{"compound": "trigonal O₈Si₃Sn", "space_group": "P3, No. 143", "method": "TPSS", "remark": "doubtful", "harmonic mean of the directional hole effective masses [m_e]": 2.401}
{"compound": "monoclinic HfO₈SiZr₂", "space_group": "Cm, No. 8", "method": "DFT (PBEsol)", "remark": "doubtful", "harmonic mean of the directional hole effective masses [m_e]": 5.621}
{"compound": "cubic O₆SnSr₂Ti", "space_group": "Fm3̄m, No. 225", "system": "+3% [110] uniaxial strain, lateral dimensions fixed", "method": "DFT (PBEsol)", "harmonic mean of the directional hole effective masses [m_e]": 1.134, "energy relative to the unstrained structure [meV atom⁻¹]": 9.628, "tension-positive uniaxial stress [GPa]": 8.316}
{"compound": "tungsten disulfide (WS₂)", "system": "two-dimensional (2D) nanosheet", "method": "GFN1-xTB (tight binding)", "harmonic mean of the directional hole effective masses [m_e]": 0.667}